Simulation summary

[r2SCAN] a-InGaZnO (In:Ga:Zn = 3:1:2), Ga atom (bonded to 4 O; 3.66 Å from the defect) at an O vacancy holding two H (charge +2; as one H on metal and a hydroxyl; the missing O was bonded to 1 In and 2 Zn; nearest metals Zn at 1.9 Å, Zn at 2.0 Å, In at 2.1 Å, In at 3.3 Å and Ga at 3.4 Å) (remark: not checked against measurements; a learned potential made the glass; without the cell's charged background, about 0.2 eV higher per unit of positive charge; with the core hole its sign may differ): initial-state Ga 1s core-level shift (CLS) from the mean Ga binding energy in the defect-free film = 0.43 eV, initial-state Ga 1s core-level binding energy shift relative to the same atom in the defect-free structure = 0.02 eV